First-principles data

compound, space group, case, theory, remark, result
TaCrAs2Cl2, P-6m2, -, rev-vdW-DF2, -, V/N 18.8 Å^3/atom
GaScP2O8, P-4, +1% biaxial strain in the (001) plane, PET-OMAD-S (machine-learned potential), -, V/N 17.5 Å^3/atom
Zr2BiKO6, Amm2, -, DFT-r2SCAN, doubtful: it includes the strain energy of another functional's geometry, ΔE_f -2.88 eV atom⁻¹
Ti3P2S3, P-62m, -1.5% biaxial strain in the (0001) plane, DFT-PBEsol, -, V/N 15.9 Å^3/atom